crystal & case & theory & remark & electric quadrupole coupling constant C_Q of the O-17 nucleus [MHz] & quadrupole asymmetry parameter η \\
\hline
amorphous InGaZnO4 (cooled at 3 K/ps) & O atom (bonded to 2 In, 1 Ga and 1 Zn; 3.98 Å from the defect) at interstitial H (charge -1; as a hydroxyl; nearest metals Zn at 2.4 Å, Ga at 2.5 Å, In at 2.6 Å, In at 2.7 Å and Zn at 3.0 Å) & r²SCAN & such values missed their lab check; a learned potential made the glass; it may ionize in a larger cell; metals trap two of the electrons, and in HSE06 such forms are almost never as stable as charge +1; includes a lasting rearrangement of the glass & 2.55 & 0.48 \\